First-principles data

## Th4Pt3Au (space group Imm2)
r²SCAN results
plasma energy ħω_p: 4.18 eV
r.m.s. Fermi speed: 5.02 ×10⁵ m/s
λ × ρ$_0$: 15.4 ×10⁻¹⁶ Ω m²
minimum unscreened plasma frequency: 3.74 eV
maximum plasma energy ħω_p: 4.66 eV
ρλ product along the best axis: 13.0 ×10⁻¹⁶ Ω m²

## Pd$_8$In$_2$Sb (palladium indium antimonide) (space group C2/m)
r²SCAN results
plasma energy ħω_p: 5.48 eV
r.m.s. Fermi speed: 6.67 ×10⁵ m/s
λ × ρ$_0$: 11.5 ×10⁻¹⁶ Ω m²
minimum unscreened plasma frequency: 5.28 eV
maximum plasma energy ħω_p: 5.78 eV
ρλ product along the best axis: 10.9 ×10⁻¹⁶ Ω m²